Simulation summary

At the DFT (PBEsol) level, CuRhCoMo [I-4m2, tetragonal] shows a heat of formation of 0.06 eV per atom.

According to DFT (PBEsol), α-ThSi2-type LaSi2 (remark: doubtful; without LO-TO splitting) has a highest optical phonon frequency at Γ of 413 cm⁻¹.

At the PET-OMAD-S (machine-learned potential) level, InAgTe2 chalcopyrite shows an isotropic shear modulus μ (Hill approximation) of 16.06 GPa, an E_VRH of 42.51 GPa, a C11 of 53.22 GPa, a C12 of 33.62 GPa, a C13 of 33.42 GPa and a C33 of 53.67 GPa.

In the lab, ScN (rock-salt, Fm-3m) at ambient pressure shows a smallest direct gap of 2.1 eV. According to r2SCAN+rVV10, rock-salt ScN [Fm-3m, cubic] (2 GPa) has a calculated E_g (direct) of 1.256 eV.

According to AM05, alpha-Sn [Fd-3m] has a N(E) within ~0.2 eV of E_F of 0.066 states/eV per atom.

At the GW (G0W0@PBEsol) level, ScAgSe2 [P-3m1] shows a calculated bandgap of 1.40 eV.

According to PBEsol0, half-Heusler SnPtTi [F-43m, cubic] has a calculated bandgap of 2.20 eV.

At the Stillinger-Weber (force field) level, Cd2HgS3 [P3m1] shows a volume of 24.9 A^3/atom.

According to DFT-LDA, Al2AgCuS4 [I-4, tetragonal] has a heat of formation of -0.88 eV per atom.

At the PET-OMAD-S (machine-learned potential) level, GaBPSb [P3m1, trigonal] shows a C44 of 46.92 GPa, an isotropic Poisson ratio (VRH) of 0.232, a H_V (empirical estimate) of 8.583 GPa, a polycrystalline longitudinal sound velocity of 5.637 km s⁻¹, an aggregate shear-wave velocity V_S of 3.330 km s⁻¹ and a Debye temperature (elastic) of 412.4 K.

According to PET-OMAD-S (machine-learned potential), YNaS2 [R-3m, rhombohedral] has an isotropic shear modulus μ (Hill approximation) of 32.07 GPa, an E_VRH of 78.50 GPa, a C11 of 104.1 GPa, a C12 of 28.12 GPa, a C13 of 23.88 GPa and a C33 of 73.19 GPa.

According to DFT (PBEsol), Mo2AsB [P-6m2, hexagonal] has a density ρ of 8.701 g/cm^3, a mean NN distance of 2.339 Å, a unit cell dimension a of 3.082 Å, a c lattice constant of 6.441 Å and an average distance from the B site to its 6 nearest neighbors of 2.274 Å.

When Mg (P63/mmc) is measured, the resistivity is 4.46 μΩ cm (hcp, 273 to 293 K). At the DFT (PBEsol) level, hcp Mg shows a bulk resistivity at room temperature of 3.8 μΩ-cm.

According to WC, bromellite (BeO) (12 GPa) has a direction-averaged hole mass m_h (harmonic mean) of 0.896 m₀.

According to BLYP, C54 TiSi2 [Fddd, orthorhombic] ((001) in-plane biaxial strain of +2%, no out-of-plane cell relaxation) has a N(E) within ~0.2 eV of E_F of 0.390 states/eV per atom, an E(ε) − E(0) of 8.944 meV per atom and an average in-plane stress (tensile positive) of 4.569 GPa.

At the CHGNet 0.3.0 (machine-learned potential) level, alpha-WC (+2.25% biaxial strain parallel to (10-10)) (remark: without LO-TO splitting) shows a highest optical phonon frequency at Γ of 359 cm⁻¹.